- Ti4In3 (10-11) surface [P6_3/m], 7.8 Å slab: r2SCAN+D3(BJ)-ATM work function 3.98 eV
- AgCu6 (110) surface [Immm], 8.4 Å slab: DFT (PBEsol) work function 4.85 eV